{"compound": "non-crystalline In–Ga–Zn oxide with [In]:[Ga]:[Zn] = 1:3:2", "system": "Ga atom (neighbours O at 1.84, 1.84 and 1.90 Å; nearest metal Ga at 2.73 Å; 2.52 Å from the defect) with the most spin in its sphere at an O vacancy (charge +1; the missing O was bonded to 3 Ga; nearest metals Ga at 2.1 Å, Ga at 2.5 Å, Ga at 2.6 Å, Zn at 2.7 Å and Ga at 3.5 Å)", "method": "LAK on r²SCAN geometries", "remark": "a learned potential made the glass; this form is never the stable one in HSE06", "s-orbital spin population in the atom's PAW sphere [electrons]": 0.103, "np↑ − np↓ within the atomic PAW sphere [electrons]": 0.102, "d component of the site-projected spin magnetisation (PAW sphere) [electrons]": 0.009}
{"compound": "InGaZnO4 (amorphous)", "system": "O atom (neighbours Ga at 1.84 Å (which has 4 O), Ga at 1.90 Å (4 O), In at 2.24 Å (4 O); 3.72 Å from the defect) at an O vacancy holding one H (charge 0; as H on metal; the missing O was bonded to 3 In and 1 Zn; nearest metals Zn at 1.8 Å, In at 1.9 Å, In at 2.3 Å, In at 2.3 Å and Ga at 3.5 Å)", "method": "HSE06 on r²SCAN geometries", "remark": "a learned potential made the glass; it may ionize in a larger cell; this form is never the stable one in HSE06", "s-orbital spin population in the atom's PAW sphere [electrons]": 0.007, "np↑ − np↓ within the atomic PAW sphere [electrons]": 0.030}
{"compound": "non-crystalline In–Ga–Zn oxide with [In]:[Ga]:[Zn] = 4:2:3", "system": "In atom (neighbours O at 2.11, 2.13, 2.19 and 2.23 Å; nearest metal Ga at 3.12 Å; 2.22 Å from the defect) with the most spin in its sphere at an O vacancy with one H 3.1 Å away (charge 0; as H on metal; the missing O was bonded to 1 In, 1 Ga and 2 Zn; the metals nearest to the vacant site are Zn at 1.9 Å, In at 2.2 Å, In at 2.4 Å, Ga at 2.7 Å and Ga at 3.4 Å)", "method": "r2SCAN", "remark": "a learned potential made the glass; it may ionize in a larger cell; this form is never the stable one in HSE06", "s-orbital spin population in the atom's PAW sphere [electrons]": 0.101, "np↑ − np↓ within the atomic PAW sphere [electrons]": 0.058, "d component of the site-projected spin magnetisation (PAW sphere) [electrons]": 0.006}
{"compound": "amorphous oxide of Ga and Zn in the atomic ratio 5:1", "system": "Ga atom (neighbours O at 1.81, 1.90, 1.91, 1.94 and 2.15 Å; nearest metal Ga at 2.94 Å; 3.14 Å from the defect) at an O vacancy holding one H (charge 0; as H on metal; the missing O was bonded to 2 Ga and 1 Zn; nearest metals Ga at 1.6 Å, Zn at 2.1 Å, Ga at 2.8 Å, Ga at 3.1 Å and Ga at 3.2 Å)", "method": "r2SCAN", "remark": "a learned potential made the glass; this form is never the stable one in HSE06", "s-orbital spin population in the atom's PAW sphere [electrons]": 0.004, "np↑ − np↓ within the atomic PAW sphere [electrons]": 0.001, "d component of the site-projected spin magnetisation (PAW sphere) [electrons]": 0.000}
{"compound": "non-crystalline In–Ga–Zn oxide with [In]:[Ga]:[Zn] = 1:1:2", "system": "O atom (neighbours Ga at 1.88 Å (which has 3 O), Ga at 1.88 Å (4 O), In at 2.17 Å (4 O); 5.83 Å from the defect) at an O vacancy (charge +1; the missing O was bonded to 2 Ga and 1 Zn; nearest metals Ga at 1.9 Å, Zn at 2.3 Å, Ga at 2.4 Å, Zn at 3.1 Å and Ga at 3.5 Å)", "method": "r2SCAN", "remark": "a learned potential made the glass; this form is never the stable one in HSE06", "s-orbital spin population in the atom's PAW sphere [electrons]": 0.011, "np↑ − np↓ within the atomic PAW sphere [electrons]": 0.047}
{"compound": "amorphous In-Ga-Zn oxide (In:Ga:Zn = 4:1:1)", "system": "In atom (neighbours O at 2.07, 2.08, 2.15 and 2.18 Å; nearest metal In at 3.16 Å; 1.89 Å from the defect) with the most spin in its sphere at an O vacancy with one H 4.0 Å away (charge 0; as H on metal; the missing O was bonded to 3 In and 1 Ga; the metals nearest to the vacant site are In at 1.8 Å, In at 1.9 Å, In at 2.5 Å, In at 3.3 Å and In at 3.4 Å)", "method": "HSE06 on r²SCAN geometries", "remark": "a learned potential made the glass; it may ionize in a larger cell; this form is never the stable one in HSE06", "s-orbital spin population in the atom's PAW sphere [electrons]": 0.066, "np↑ − np↓ within the atomic PAW sphere [electrons]": 0.049, "d component of the site-projected spin magnetisation (PAW sphere) [electrons]": 0.012}
{"compound": "amorphous oxide of Ga and Zn in the atomic ratio 1:1", "system": "O atom (neighbours Ga at 1.84 Å (which has 4 O), Zn at 1.98 Å (4 O), Zn at 2.02 Å (3 O), Zn at 2.08 Å (5 O); 3.36 Å from the defect) at an O vacancy holding one H (charge 0; as H on metal; the missing O was bonded to 1 Ga and 3 Zn; nearest metals Zn at 1.8 Å, Ga at 1.9 Å, Zn at 1.9 Å, Zn at 2.0 Å and Zn at 3.7 Å)", "method": "LAK on r²SCAN geometries", "remark": "a learned potential made the glass; it may ionize in a larger cell; this form is never the stable one in HSE06", "s-orbital spin population in the atom's PAW sphere [electrons]": 0.005, "np↑ − np↓ within the atomic PAW sphere [electrons]": 0.038}
{"compound": "non-crystalline In–Ga–Zn oxide with [In]:[Ga]:[Zn] = 2:1:1", "system": "In atom (neighbours O at 2.08, 2.14, 2.23, 2.26 and 2.27 Å; nearest metal In at 3.06 Å; 2.57 Å from the defect) at an O vacancy with one H 2.3 Å away (charge 0; as H on metal; the missing O was bonded to 4 In; the metals nearest to the vacant site are In at 1.9 Å, In at 2.3 Å, In at 2.6 Å, In at 2.8 Å and In at 3.5 Å)", "method": "HSE06 on r²SCAN geometries", "remark": "a learned potential made the glass; this form is never the stable one in HSE06", "s-orbital spin population in the atom's PAW sphere [electrons]": 0.008, "np↑ − np↓ within the atomic PAW sphere [electrons]": 0.006, "d component of the site-projected spin magnetisation (PAW sphere) [electrons]": 0.003}
{"compound": "amorphous oxide of In and Ga in the atomic ratio 1:2", "system": "Ga atom (neighbours O at 1.86, 1.91 and 1.96 Å; nearest metal In at 3.08 Å; 1.82 Å from the defect) with the most spin in its sphere at an O vacancy with one H 3.7 Å away (charge 0; as H on metal; the missing O was bonded to 3 Ga; the metals nearest to the vacant site are Ga at 1.8 Å, Ga at 1.9 Å, In at 2.7 Å, Ga at 2.9 Å and Ga at 3.8 Å)", "method": "LAK on r²SCAN geometries", "remark": "a learned potential made the glass; this form is never the stable one in HSE06", "s-orbital spin population in the atom's PAW sphere [electrons]": 0.137, "np↑ − np↓ within the atomic PAW sphere [electrons]": 0.102, "d component of the site-projected spin magnetisation (PAW sphere) [electrons]": 0.000}
{"compound": "non-crystalline In–Ga–Zn oxide with [In]:[Ga]:[Zn] = 3:1:2", "system": "Ga atom (neighbours O at 1.85, 1.94, 1.97, 1.99 and 2.04 Å; nearest metal Ga at 2.84 Å; 4.25 Å from the defect) at an O vacancy with one H 3.6 Å away (charge 0; as H on metal; the missing O was bonded to 3 In and 1 Ga; the metals nearest to the vacant site are Zn at 1.7 Å, Ga at 1.8 Å, In at 2.5 Å, Zn at 2.9 Å and Zn at 3.5 Å)", "method": "r2SCAN", "remark": "a learned potential made the glass; this form is never the stable one in HSE06", "s-orbital spin population in the atom's PAW sphere [electrons]": 0.003, "np↑ − np↓ within the atomic PAW sphere [electrons]": 0.002, "d component of the site-projected spin magnetisation (PAW sphere) [electrons]": 0.000}
{"compound": "amorphous oxide of Ga and Zn in the atomic ratio 1:2", "system": "Zn atom (neighbours O at 1.92, 2.01 and 2.03 Å; nearest metal Zn at 2.80 Å; 1.88 Å from the defect) at an O vacancy with one H 2.9 Å away (charge 0; as H on metal; the missing O was bonded to 1 Ga and 3 Zn; the metals nearest to the vacant site are Zn at 1.7 Å, Zn at 1.9 Å, Ga at 3.4 Å, Zn at 3.4 Å and Ga at 3.6 Å)", "method": "r2SCAN", "remark": "a learned potential made the glass; this form is never the stable one in HSE06", "s-orbital spin population in the atom's PAW sphere [electrons]": 0.066, "np↑ − np↓ within the atomic PAW sphere [electrons]": 0.051, "d component of the site-projected spin magnetisation (PAW sphere) [electrons]": -0.003}
{"compound": "amorphous oxide of Ga and Zn in the atomic ratio 2:1", "system": "Ga atom (neighbours O at 1.82, 1.86, 1.90 and 1.94 Å; nearest metal Ga at 3.13 Å; 3.87 Å from the defect) at an O vacancy holding one H (charge 0; as H on metal; the missing O was bonded to 2 Ga and 2 Zn; nearest metals Ga at 1.8 Å, Ga at 2.0 Å, Zn at 2.1 Å, Zn at 2.7 Å and Zn at 2.8 Å)", "method": "HSE06 on r²SCAN geometries", "remark": "a learned potential made the glass; this form is never the stable one in HSE06", "s-orbital spin population in the atom's PAW sphere [electrons]": 0.010, "np↑ − np↓ within the atomic PAW sphere [electrons]": 0.006, "d component of the site-projected spin magnetisation (PAW sphere) [electrons]": 0.000}
{"compound": "amorphous In-Ga oxide (In:Ga = 2:1)", "system": "O atom (neighbours Ga at 1.88 Å (which has 4 O), In at 2.11 Å (3 O), In at 2.23 Å (6 O), In at 2.47 Å (6 O); 3.99 Å from the defect) at an O vacancy holding one H (charge 0; as H on metal; the missing O was bonded to 2 In and 2 Ga; nearest metals Ga at 1.9 Å, Ga at 2.1 Å, In at 2.2 Å, In at 2.6 Å and Ga at 3.4 Å)", "method": "HSE06 on r²SCAN geometries", "remark": "a learned potential made the glass; the structure isn't a minimum in HSE06; it may ionize in a larger cell; this form is never the stable one in HSE06", "s-orbital spin population in the atom's PAW sphere [electrons]": 0.006, "np↑ − np↓ within the atomic PAW sphere [electrons]": 0.045}
{"compound": "amorphous oxide of In and Zn in the atomic ratio 1:1", "system": "O atom (neighbours Zn at 1.95 Å (which has 2 O), Zn at 1.98 Å (4 O), In at 2.10 Å (4 O), In at 2.39 Å (6 O); 3.16 Å from the defect) at an O vacancy holding one H (charge 0; as H on metal; the missing O was bonded to 1 In and 2 Zn; nearest metals Zn at 1.8 Å, Zn at 1.9 Å, In at 2.7 Å, Zn at 3.2 Å and Zn at 3.7 Å)", "method": "LAK on r²SCAN geometries", "remark": "a learned potential made the glass; this form is never the stable one in HSE06", "s-orbital spin population in the atom's PAW sphere [electrons]": 0.005, "np↑ − np↓ within the atomic PAW sphere [electrons]": 0.053}
{"compound": "amorphous oxide of Ga and Zn in the atomic ratio 1:5", "system": "Zn atom (neighbours O at 1.93, 1.98, 2.01 and 2.09 Å; nearest metal Zn at 2.76 Å; 2.12 Å from the defect) at an O vacancy holding one H (charge 0; as H on metal; the missing O was bonded to 4 Zn; nearest metals Zn at 1.8 Å, Zn at 1.9 Å, Zn at 2.1 Å, Zn at 2.4 Å and Zn at 3.6 Å)", "method": "LAK on r²SCAN geometries", "remark": "a learned potential made the glass; this form is never the stable one in HSE06", "s-orbital spin population in the atom's PAW sphere [electrons]": 0.003, "np↑ − np↓ within the atomic PAW sphere [electrons]": 0.003, "d component of the site-projected spin magnetisation (PAW sphere) [electrons]": 0.002}